| formula | symmetry | theory | result |
|---|---|---|---|
| rhombohedral zinc tantalum oxide (ZnTa2O6) | R3, #146 | DFT-r2SCAN | magnetization M 0.00 μB/atom |
| Pt14IrMoS16 | Cm | DFT-r2SCAN | V/N 17.3 A^3/atom |
| Pt3Ag5Ga | P-3m1 | DFT-r2SCAN | bulk modulus B 134 GPa |
| trigonal Mn-Ni-In compound Mn2Ni3In (11-20) surface | P-3m1, #164 | DFT-r2SCAN | surface energy 1.60 J/m^2 |